Simulation summary

CH3 adsorbed on Ir(111) precovered with 7.8 CO per nm² (1.03 nm² cell) was studied in r2SCAN+rVV10//rev-vdW-DF2 (remark: the same calculation in rev-vdW-DF2 missed its lab check on clean surfaces; the layer rearranges into a higher form than its reference, and a lower one may exist), where its E_ad (negative = bound) equals -1.76 eV and its adsorption energy penalty vs. the clean surface (positive = weaker binding) equals 0.40 eV.